Calculated properties

1. θ-Al2O3, oxygen–aluminum divacancy (V_O–V_Al), in its lowest form at each charge: HSE06 (remark: the supercell may bias an open shell's anisotropy; not checked against measurements) slope of the defect formation energy versus biaxial strain in the (001) plane (tensile positive) for charge state 0 158 meV/%, formation energy change per unit tensile strain under [100] uniaxial stress, defect charge 0 42 meV/%
2. α-quartz SiO2 (P3221), F on O's site next to a vacancy of Si, in its lowest form at each charge: r2SCAN (remark: the supercell may bias an open shell's anisotropy; not checked against measurements) slope of the defect formation energy versus biaxial strain in the (001) plane (tensile positive) for charge state 0 -56 meV/%, strain derivative of the defect formation energy for uniaxial stress along [100] (tensile strain positive), charge state 0, minimum over defect orientations -42 meV/%, dE_f/dε for uniaxial stress ∥ [100] (ε > 0 in tension, q = 0, max. over orientations) 4 meV/%
3. rocksalt MgO, vacancy–Li defect pair (V_Mg–Li_Mg), in its lowest form at each charge: HSEsol (remark: the pair may not be bound; the supercell may bias an open shell's anisotropy; not checked against measurements) (dE_f/dε_∥)_min over orientations, (001) biaxial strain, tension positive, q = -2, EF = E_VBM -79 meV/%, maximum dE_f/dε over defect orientations for biaxial tensile strain in the (001) plane, q = -2, EF at the VBM -54 meV/%, rate of change of the formation energy with uniaxial-stress tensile strain along [110], q = -2, Fermi energy at the valence band edge, lowest value over orientations -47 meV/%, max. dE_f/dε over orientations (uniaxial stress ∥ [110], tensile ε > 0, q = -2, EF = E_VBM) -6 meV/%
4. sinoite (Si2N2O), Mn-for-Si substitution, in its lowest form at each charge: HSE06 (remark: the supercell may bias an open shell's anisotropy; not checked against measurements) strain derivative of the defect formation energy, dE_f/dε, for biaxial tension in the (001) plane, q = -1, EF at the VBM -185 meV/%, dE_f/dε (uniaxial stress ∥ [100], tensile ε > 0, q = -1, EF = E_VBM) -83 meV/%
5. β-Si3N4, Ta at an interstitial site, in its lowest form at each charge: r2SCAN (remark: the supercell may bias an open shell's anisotropy; not checked against measurements) strain derivative of the defect formation energy, dE_f/dε, for biaxial tension in the (001) plane, q = +2, EF at the VBM -126 meV/%, dE_f/dε (uniaxial stress ∥ [100], tensile ε > 0, q = +2, EF = E_VBM) -37 meV/%
6. monoclinic HfO2 (P2_1/c), N–Ti defect pair (N_i–Ti_Hf), in its lowest form at each charge: r2SCAN (remark: the supercell may bias an open shell's anisotropy; not checked against measurements) strain derivative of the defect formation energy, dE_f/dε, for biaxial tension in the (001) plane, q = +2, EF at the VBM -22 meV/%, dE_f/dε (uniaxial stress ∥ [100], tensile ε > 0, q = +2, EF = E_VBM) 34 meV/%
7. monoclinic ZrO2 (P2_1/c), Cr-for-Zr substitution, in its lowest form at each charge: HSE06 (remark: the supercell may bias an open shell's anisotropy; not checked against measurements) strain derivative of the defect formation energy, dE_f/dε, for biaxial tension in the (001) plane, q = -2, EF at the VBM -170 meV/%, dE_f/dε (uniaxial stress ∥ [100], tensile ε > 0, q = -2, EF = E_VBM) -74 meV/%
8. bixbyite In2O3 (Ia-3), Fe-for-In substitution, in its lowest form at each charge: r2SCAN (remark: the supercell may bias an open shell's anisotropy; not checked against measurements) strain derivative of the defect formation energy, dE_f/dε, for biaxial tension in the (001) plane, q = +2, EF at the VBM 97 meV/%, rate of change of the formation energy with uniaxial-stress tensile strain along [110], q = +2, Fermi energy at the valence band edge, lowest value over orientations 10 meV/%, max. dE_f/dε over orientations (uniaxial stress ∥ [110], tensile ε > 0, q = +2, EF = E_VBM) 56 meV/%